Computed values

Compound	Space group	Functional	Result
hexagonal Ti₃Ni₃Pd	P6₃/m	r2SCAN	electron occupation of the 3d subshell per titanium atom 2.9; centroid of the occupied Ti 3d PDOS (E_F = 0) -2.24 eV; electron occupation of the 3d subshell per nickel atom 8.8; centroid of the occupied Ni 3d PDOS (E_F = 0) -2.50 eV; electron occupation of the 4d subshell per palladium atom 9.2; centroid of the occupied Pd 4d PDOS (E_F = 0) -4.17 eV
Na3Ca2PaS6	C2/m	r2SCAN	electron occupation of the 6d subshell per protactinium atom 2.8; electron occupation of the 5f subshell per protactinium atom 1.7; barycentre of the filled part of the Pa 5f band referenced to the valence band edge E_v -0.69 eV; electron occupation of the 3p subshell per sulfur atom 5.0; barycentre of the filled part of the S 3p band referenced to the valence band edge E_v -1.13 eV
tetragonal RbNi(CN)₂Cl	I4/mmm	r2SCAN	electron occupation of the 2p subshell per nitrogen atom 3.7; barycentre of the filled part of the N 2p band referenced to the valence band edge E_v -4.64 eV; electron occupation of the 3p subshell per chlorine atom 5.7; barycentre of the filled part of the Cl 3p band referenced to the valence band edge E_v -2.07 eV
orthorhombic RbEuHgSe₃	Cmcm	r2SCAN+rVV10	electron occupation of the 4p subshell per rubidium atom 6.0; centroid of the occupied Rb 4p PDOS (E_F = 0) -10.54 eV; electron occupation of the 5d subshell per europium atom 1.8; electron occupation of the 4f subshell per europium atom 6.5; centroid of the occupied Eu 4f PDOS (E_F = 0) -0.78 eV; electron occupation of the 5d subshell per mercury atom 9.9
ZrNF	P21/c	r2SCAN	electron occupation of the 4d subshell per zirconium atom 1.9; barycentre of the filled part of the Zr 4d band referenced to the valence band edge E_v -3.45 eV; electron occupation of the 2p subshell per nitrogen atom 4.1; barycentre of the filled part of the N 2p band referenced to the valence band edge E_v -2.37 eV; electron occupation of the 2p subshell per fluorine atom 5.6; barycentre of the filled part of the F 2p band referenced to the valence band edge E_v -5.85 eV
hexagonal Ba₆EuCl₂F₁₂	P6̄	r2SCAN	electron occupation of the 3p subshell per chlorine atom 5.7; barycentre of the filled part of the Cl 3p band referenced to the valence band edge E_v -5.81 eV; electron occupation of the 2p subshell per fluorine atom 5.7; barycentre of the filled part of the F 2p band referenced to the valence band edge E_v -6.93 eV
monoclinic C₄H₉NO₄S	Pc	r2SCAN+rVV10	electron occupation of the 2p subshell per nitrogen atom 4.2; barycentre of the filled part of the N 2p band referenced to the valence band edge E_v -7.47 eV; electron occupation of the 3p subshell per sulfur atom 4.0; barycentre of the filled part of the S 3p band referenced to the valence band edge E_v -2.24 eV
Co3Pt12Cu	P4/mmm	r2SCAN	electron occupation of the 3d subshell per cobalt atom 7.5; centroid of the occupied Co 3d PDOS (E_F = 0) -2.81 eV; electron occupation of the 5d subshell per platinum atom 9.0; centroid of the occupied Pt 5d PDOS (E_F = 0) -3.59 eV; electron occupation of the 3d subshell per copper atom 9.7; centroid of the occupied Cu 3d PDOS (E_F = 0) -2.31 eV
tetragonal Ti₂MnPt₂CuGa₂	P4̄m2	r2SCAN	electron occupation of the 3d subshell per titanium atom 2.9; centroid of the occupied Ti 3d PDOS (E_F = 0) -2.53 eV; electron occupation of the 3d subshell per manganese atom 5.7; centroid of the occupied Mn 3d PDOS (E_F = 0) -2.70 eV; electron occupation of the 5d subshell per platinum atom 8.9; centroid of the occupied Pt 5d PDOS (E_F = 0) -4.54 eV
triclinic AcHgH₂F₈	P1̄	r2SCAN	electron occupation of the 1s subshell per hydrogen atom 0.3; barycentre of the filled part of the H 1s band referenced to the valence band edge E_v -6.61 eV; electron occupation of the 2p subshell per fluorine atom 5.6; barycentre of the filled part of the F 2p band referenced to the valence band edge E_v -2.29 eV
monoclinic Ca₃Pd₂Sn₄	C2/m	r2SCAN	electron occupation of the 4d subshell per palladium atom 9.4; centroid of the occupied Pd 4d PDOS (E_F = 0) -3.22 eV; electron occupation of the 5s subshell per tin atom 1.6; centroid of the occupied Sn 5s PDOS (E_F = 0) -7.39 eV; electron occupation of the 5p subshell per tin atom 3.2; centroid of the occupied Sn 5p PDOS (E_F = 0) -2.44 eV
LaRhPd2Ga4	R-3m	r2SCAN	electron occupation of the 4d subshell per palladium atom 9.2; centroid of the occupied Pd 4d PDOS (E_F = 0) -3.72 eV; electron occupation of the 4s subshell per gallium atom 1.1; centroid of the occupied Ga 4s PDOS (E_F = 0) -6.90 eV; electron occupation of the 4p subshell per gallium atom 2.0; centroid of the occupied Ga 4p PDOS (E_F = 0) -3.53 eV